{"formula": "GaAlPAs", "sg": "Pmm2", "xc": "PBEsol+D3(BJ)", "calculated band gap [eV]": 1.3}
{"formula": "Sr2RuNbO6", "sg": "I4/m", "case": "-4.5% biaxial strain in the (001) plane", "xc": "optB88-vdW", "magnetic moment [μB/atom]": 0.1}
{"formula": "Cu2InGaSe4", "sg": "I-4", "case": "ε_biax = -1% in the (001) plane", "xc": "DFT-PBE", "strain normal to the (001) plane [%]": 1.266}
{"formula": "CdTiO2Cl2", "sg": "Pmm2", "xc": "PBEsol0", "calculated smallest direct gap [eV]": 4.129}